With DFT-r2SCAN, we obtain for MgZnF$_4$ (Pnc2) (at T = 300 K) a lattice thermal conductivity within one 100 nm grain (a) of 4.8 W/(m K), a lattice thermal conductivity within one 100 nm grain (b) of 4.4 W/(m K) and a lattice thermal conductivity within one 100 nm grain (c) of 5.2 W/(m K).
With DFT-r2SCAN, we obtain for Sc$_2$Ni$_3$Si (P6$_3$/mmc) a plasma energy (a) of 2.4 eV and a plasma energy (c) of 4.2 eV.
Calculations on holes in La3BiO4Se3 (Amm2) with HSE06+SOC yield a highest power factor over relaxation time (300 K) of 48 ×10¹⁰ W/(m K² s), a highest power factor over relaxation time (600 K) of 87 ×10¹⁰ W/(m K² s) and a highest power factor over relaxation time (900 K) of 100 ×10¹⁰ W/(m K² s).
With DFT-r2SCAN, we obtain for 51R-silicon carbide (R3m) an elastic constant (C11) of 524 GPa, an elastic constant (C12) of 110 GPa, an elastic constant (C13) of 51.8 GPa, an elastic constant (C33) of 576 GPa, an elastic constant (C44) of 174 GPa and an elastic constant (C14) of 3.2 GPa.
Calculations on Ag$_2$HgSnS$_4$ (I-42m) with r2SCAN+rVV10 (remark: may be too low, without LO-TO splitting) yield a highest phonon frequency of 353 cm-1.
With HSE06+SOC, we obtain for electron transport in cuprous oxide (Cu$_2$O) (P2$_1$/m) a Seebeck coefficient at 300 K (doping 1e+18 per cm³) of -256 μV/K, a Seebeck coefficient at 300 K (doping 1e+19 per cm³) of -95 μV/K and a Seebeck coefficient at 300 K (doping 1e+20 per cm³) of -37 μV/K.
With r2SCAN+rVV10, we obtain for C8H20Br2CoO6 (P-1) a vibrational free energy (50 K) of 221 meV/atom, a vibrational free energy (100 K) of 220 meV/atom, a vibrational free energy (200 K) of 213 meV/atom, a vibrational free energy (298 K) of 203 meV/atom, a vibrational free energy (600 K) of 154 meV/atom and a vibrational free energy (1000 K) of 54 meV/atom.
With r2SCAN and r2SCAN+rVV10, we obtain for MgGeSe$_3$ (P2$_1$/m) (remark: has imaginary modes) an electronic permittivity of 6.47, an ionic permittivity of 3.34, a refractive index of 2.54, a birefringence of 0.290, a reflectance below the gap of 0.190 and an electronic polarisability of 20.0 Å³ per formula unit.
With DFT-r2SCAN, we obtain for HP-bismuth oxide a highest polar longitudinal frequency of 612 cm-1.
Calculations on Tl$_3$TaS$_4$ (I-43m) with r2SCAN+rVV10 and r2SCAN yield an elastic constant (C11) of 58.3 GPa, an elastic constant (C12) of 12.5 GPa and an elastic constant (C44) of 2.2 GPa.
Calculations on p-type conduction in Cd$_2$Sn$_2$AsP$_3$ (C2) with HSE06+SOC yield a Seebeck coefficient at 900 K (doping 1e+18 per cm³) of 649 μV/K, a Seebeck coefficient at 900 K (doping 1e+19 per cm³) of 459 μV/K, a Seebeck coefficient at 900 K (doping 1e+20 per cm³) of 271 μV/K and a Seebeck coefficient at 900 K (doping 1e+21 per cm³) of 118 μV/K.
With DFT-r2SCAN, we obtain for SrB$_2$S$_4$ (P2$_1$/c) (at T = 600 K) a frequency below which heat is carried (50%) of 50 cm-1 and a frequency below which heat is carried (90%) of 318 cm-1.